Calculated properties

## α-Ti (P63/mmc), interstitial F, in the lowest form on its migration path
RPBE results
remark: the same calculation in PBEsol missed its lab check
V_rel: 7.5 Å³

## the aqueous equilibrium [Cd(H2O)7]²⁺ + C2H4NO2⁻ ⇌ [Cd(C2H4NO2)(H2O)4]⁺ + 3 H2O, ligand, in any protonation state: glycinate
PBE0-D3(BJ)/SMD//B3LYP-D4 with 12 explicit outer waters results
remark: the same calculation in ωB97M-V/SMD missed its lab check; the method's mean absolute error on like measurements is 2.2 log units
log10 of the complex formation constant at 25 °C: 9.8

## Ge(GeH3)F2-H + CH3CO3H reaction (Ge–H oxidation in water, Ge cluster model), +3 explicit H2O, 1 M etchant, 1-step oxidation
ωB97M-V/SMD//B3LYP-D4 results
remark: this method missed its lab check; the change with temperature is unreliable; B3LYP-D4 and ωB97M-V disagree, so the saddle may be misplaced; probably too high, as this functional overestimates saddles with a long O-O bond; ωB97M-V's barriers for Ge and SiGe are far above those from measured etch rates
ΔG‡ at 80 °C (maximum rise in G from the reactants or any prior minimum): 148.2 kJ mol⁻¹
decadic logarithm of the Eyring–Polanyi rate per bond in s⁻¹ at 80 °C with etchant at 1 mol dm⁻³: -9.1

## diamond (carbon), substitutional chromium impurity, neutral charge state, spin moment 2 μB, defect density 1×10²⁰ cm⁻³
PBEsol (partly with r2SCAN force constants) + T-matrix and Boltzmann transport results
remark: the same calculation in r2SCAN missed its lab check; leaves out scattering by the defect's spin or reorientation; from a small supercell, whose images affect the defect strongly
relative decrease in lattice thermal conductivity κL at room temperature: 75 %
thermal resistivity increment ΔW (300 K): 1.3 m K/kW

## bare Cu(111), ordered monolayer of the carboxylic acid C7H5F9O2 (R-COOH → RCOO* + ½ H2, R = 1H,1H,2H,2H-perfluorohexyl)
r2SCAN+rVV10 on rev-vdW-DF2 geometries results
remark: not checked against measurements; a small difference, which magnifies errors
ΔE per added molecule (2.60 → 3.04 molecules/nm², ΔE < 0 favorable): -2.1 eV
ΔE per added molecule (3.04 → 3.64 molecules/nm², ΔE < 0 favorable): -1.4 eV

## a shorted capacitor of tetragonal (P4mm) PbTiO3 (001) between Pt(001) electrodes, 17 cation planes thick, ending in PbO, fcc Pt strained to fit the film, abrupt single-domain model, with Sr in place of all the outermost cations at its top interface, polarized away from the top interface
r2SCAN+rVV10 results
remark: not checked against measurements
top-interface CBO shift from the stoichiometric-interface value: 0.33 eV

## OH⁻-induced Si–N bond scission at the Si(OH)2-NH unit of the silicon nitride model ring Si(OH)2NH(SiH2NH)3 in water, 3 additional explicit water molecules, 1 M etchant, associative mechanism
PBE0-D3(BJ)/SMD//B3LYP-D4 results
remark: this method missed its lab check
Gibbs free energy of association of the separated reactants into the reactant complex at 25 °C: -10.5 kJ mol⁻¹
G_rel of the Si–O bond-forming, H-transfer transition state TS1 (25 °C, zero at separated reactants): 50.7 kJ mol⁻¹
Gibbs energy change from the separated reactants to the first intermediate (adduct) at 25 °C: 14.6 kJ mol⁻¹
Gibbs energy ΔG of the 2nd intermediate (addition complex) relative to the infinitely separated reactants at 25 °C: 62.2 kJ mol⁻¹
G(product complex) − G(separated reactants) at 25 °C: -30.2 kJ mol⁻¹

## H⁺ fragment ion production via e⁻ + PbH2 → PbH + H⁺ + 2e⁻ in the gas phase
B2GP-PLYP-D3(BJ)//ωB97X-D3(BJ) results
remark: not checked against measurements
thermochemical threshold Eth(0 K): 15.64 eV